DFT results

ordered Hf0.75Zr0.25Se2 (C2/m), two-dimensional structure, 2-layer slab by r2SCAN+rVV10 => electron affinity (EA) 5.1 eV
ordered GaSe0.5S0.5 (P-6m2), V_S^{0} defect, calculated in a cell of 32 atoms by PBE+D3(BJ) => average nearest-neighbor outward relaxation at the defect site -0.153 angstrom, maximum change in position of a host atom 0.154 angstrom
Nb5Si3 (P63/mcm), neutral Nb interstitial, 32-atom cell, Si-rich by PET-MAD-S 1.6 (machine-learned potential) => defect formation energy 3.7 eV
hafnium germanate (HfGeO4) (Cmmm), In_Ge defect, sublattice concentration 1/4 by PBE => lattice parameter a 6.690 angstrom, b 6.745 angstrom, c-axis lattice parameter 3.136 angstrom, avg. dopant–NN distance (6 neighbors) 2.177 angstrom, atomic volume change ΔΩ/Ω_0 4.185 %
YScInN3 (P3m1), neutral Li interstitial, 24-atom cell, from the pure elements by PBEsol => defect formation energy 2.4 eV
FeCo(1 1 0) surface (Pm-3m), thickness t = 9.9 Å by PBE => net spin moment 2.2 Bohr magnetons per atom
hafnium oxide (HfO2), slab model of the (100) surface, thickness ~8 Å, Se replacing the outermost O atoms by PBE => VBM depth below vacuum 5.6 eV
ordered Ti2In0.5Al0.5C (P-6m2), Si_Al defect, sublattice concentration 1/4 by PBE => average DOS within approximately ±0.4 eV of the Fermi level 0.346 states/eV per atom
Ca2SbCl(11-20) surface (P3m1), thickness t = 9.2 Å by PBE+D3 => electron affinity (EA) 2.7 eV
ordered Al0.25Ga0.75As(0 1 0) surface (Cm), thickness t = 9.9 Å by LDA => surface energy per unit area 0.7 J/m^2
θ-tantalum nitride(11-20) surface (P-6m2), thickness t = 5.9 Å by PBE (remark: doubtful: it includes the strain energy of another functional's geometry) => surface energy per unit area 3.1 J/m^2
MoZrTe8(1 0 0) surface (P422), thickness t = 6.5 Å by vdW-DF-C09 => vacuum work function 4.8 eV
Y2Si3N4O3 melilite(1 0 0) surface, thickness t = 11.4 Å by PBE => VBM depth below vacuum 4.6 eV
ordered AlAs0.875P0.125 (P3m1) by PBE+D3(BJ) => m_h* (harmonic average over directions) 0.304 m_e
SnSi2Ge3 (P3m1), Al_Sn defect (site 1 of 2), sublattice concentration 1/8 by PBEsol0 (remark: doubtful) => total spin moment per cell 0.000 μB, max. atomic spin moment m_s 0.000 μB
2H-tungsten ditelluride, two-dimensional structure, 2-layer slab by vdW-DF-cx => electron affinity (EA) 3.8 eV
sodium bismuth fluoride (NaBiF4) (R-3m), (11-20) face, thickness t = 4.0 Å by HSE06@PBE => calculated minimum direct band gap 6.086 eV
niobium arsenide (NbAs) (I4_1md), (1 1 0) face, thickness t = 4.9 Å by HSE03 => vacuum work function 4.6 eV
cadmium oxide (CdO) (Fm-3m), (0 0 1) face, thickness t = 9.6 Å by optB86b-vdW => average DOS within approximately ±0.2 eV of the Fermi level 0.066 states/eV per atom
Al5Cu, slab model of the (001) surface, ~13 Å thick ({111} of the parent cubic lattice) by LDA => lattice parameter a 2.793 angstrom, b 4.815 angstrom, mean NN distance 2.644 angstrom, height difference Δz between the highest and lowest atoms 11.70 angstrom
PtCu5 (Cmmm) by MEAM (force field) => lowest q = 0 optical phonon frequency ν_opt (minus sign if imaginary) 102.1 1/cm
ordered Hg0.25Zn0.75Se0.5Te0.5 (Pmm2), Zn_Hg^{0} defect, 32-atom supercell, elemental reference states by MACE-MPA-0+D3(BJ) (machine-learned potential) => defect formation energy -0.7 eV
Ge2SnN4 (Cc) by GLLB-SC => CBM effective mass 0.16 m_e
RbNaLi2O2 (Pmn21), (100) surface, 6.9 Å film by PET-MAD-S 1.6 (machine-learned potential) => surface energy per unit area 0.6 J/m^2